Computed values

When V_O near the a-Hf0.5Zr0.5O2/a-SiO2 interface (5.6 Å into the amorphous Hf0.5Zr0.5O2 from interface 1, at a site bonded to 3 Zr) is calculated with hybrid DFT (HSE06) (remark: one site in one model; the glass itself may hold the carrier; not converged with the cell's size; this method missed its lab check), the (0/-1) charge transition level above the VBM of amorphous Hf0.5Zr0.5O2 is 4.64 eV, the conduction band minimum of amorphous Hf0.5Zr0.5O2 minus the (0/-1) charge transition level is 0.67 eV, the (0/-1) charge transition level above the VBM of amorphous SiO2 is 5.32 eV, the conduction band minimum of amorphous SiO2 minus the (0/-1) charge transition level is 2.15 eV, the (-1/-2) charge transition level above the VBM of amorphous Hf0.5Zr0.5O2 is 4.77 eV and the conduction band minimum of amorphous Hf0.5Zr0.5O2 minus the (-1/-2) charge transition level is 0.54 eV.